{"formula": "BaPd6In12", "sg": "R-3m", "xc": "r2SCAN", "partial DOS of Ba 5d states at E_F per eV and Ba atom": 0.30, "partial DOS of Pd 4d states at E_F per eV and Pd atom": 0.22, "partial DOS of In 5s states at E_F per eV and In atom": 0.12, "partial DOS of In 5p states at E_F per eV and In atom": 0.35}
{"formula": "Ba2ZnBiAs", "sg": "P21/m", "xc": "r²SCAN+rVV10", "conduction-band effective mass [m_0]": 0.38}